DFT results

formula & symmetry & case & method & result \\
\hline
ScCrBC & P6₃mc & - & r2SCAN & formation energy -0.5 eV atom⁻¹ \\
CsNaSn2Sb2 & R-3m & - & r²SCAN+rVV10 & calculated density 4.92 g/cm3; signed distance to the hull of all other phases (positive above) 16 meV atom⁻¹; atomization energy per atom 2.78 eV atom⁻¹ \\
Cu3InS4 & I-42m & - & r2SCAN & electrical resistivity due to phonon scattering at 300 K in the direction of highest conductivity, calculated with r²SCAN 24.79 μΩ·cm; r2SCAN electrical resistivity anisotropy ratio (max/min) 1.26; phonon-limited resistivity at 77 K from the Ziman formula (r2SCAN) 4.39 μΩ·cm; temperature coefficient of resistivity (TCR) due to electron-phonon scattering at 300 K, calculated with r2SCAN 0.376 % per K; r2SCAN Drude scattering time τ at 300 K 13.1 fs; r2SCAN plasma frequency 3.60 eV \\
Hg4Se3S & Pmn21 & - & r²SCAN+rVV10 & daylight transmittance at a film thickness of 10 nm 56 %; −Re(ε)/Im(ε) at a wavelength of 1064 nm 0.00; reflectance R at λ = 1064 nm 27 %; reflectance difference between polarizations at 1064 nm 0 points \\
GdNi₂O₄ & Fd3̄m & - & r2SCAN & calculated density 6.88 g/cm3; signed distance to the hull of all other phases (positive above) 197 meV atom⁻¹; atomization energy per atom 5.42 eV atom⁻¹; DOS at the Fermi level 0.56 per eV per atom \\
Li₄CrVO₆ & C2 & - & r²SCAN+U & volume 8 Å³ per atom \\
Zr4Pt2N & Fd-3m & - & r2SCAN & volume 18 Å³ per atom \\
PbSnSe₄ & P4₁22 & temperature: 300 & Boltzmann equation in PET-MAD, on a structure that the potential relaxed and DFT didn't & MLIP-BTE ⟨κ_lat⟩ at 300 K 1.60 W/(m K); phonon thermal conductivity in the direction of highest conductivity at 300 K from Boltzmann transport calculations with an ML potential 1.74 W/(m K); smallest principal value of the MLIP-based BTE lattice thermal conductivity tensor at 300 K 1.53 W/(m K); max-to-min anisotropy ratio of the phonon thermal conductivity at 300 K from BTE calculations with a machine-learned force field 1.14; κ_L,avg (300 K, isotopically pure, BTE, MLIP) 1.61 W/(m K); phonon ⟨Γ/ω⟩ at 300 K (MLIP, BTE) 2.50 % \\
Fe4GaAl3 & Pmmm & (112) surface & r2SCAN & work function 4.7 eV \\
La₄Zn₂O & I4/mmm & - & r2SCAN & volume 27 Å³ per atom \\
ScZrSb₂ & P4/mmm & spin-orbit: if heavy & the Boltzmann equation for a metal (on r²SCAN's electron-phonon coupling, with PBEsol's spin-orbit correction) & phonon-limited electrical resistivity at 300 K 33.71 μΩ·cm; phonon-limited resistivity at 300 K along the most conductive direction (r2SCAN, with any spin-orbit correction) 27.17 μΩ·cm; ρ_max/ρ_min over directions (r2SCAN, SOC-corrected where applicable) 1.41; electron MFP at 300 K (r²SCAN, incl. SOC correction if any) 5.4 nm; Drude relaxation time at 300 K (r2SCAN, with any spin-orbit correction) 8.4 fs; 300 K resistivity of 8-nm-wide square nanowires from r2SCAN, corrected for spin-orbit interaction where applicable 36.1 μΩ·cm \\
Pd₃B₂ & R3̄c & spin-orbit: if heavy & r²SCAN with the coupling to phonons & electronic heat capacity coefficient calculated with r2SCAN, after any correction for spin-orbit interaction 2.52 mJ/(mol K²) \\